Computed values

mBEEF gives tetragonal Sr₂Pd₃MgBi₄ in P4̄m2 a calculated band gap Eg of 0.00 eV.
SCAN gives cubic Cs₂RbRhO₆ in Fm3̄m (+2% isotropic strain within the (001) plane) a calculated band gap Eg of 0.00 eV.
r2SCANh predicts that orthorhombic SrCa₂MoN₄ in Pmn2₁ has a calculated band gap Eg of 3.65 eV.
SevenNet-l3i5 (machine-learned potential) gives tetragonal ScAu₆Zn in P4/mmm an atomic volume of 18.0 Å3/atom.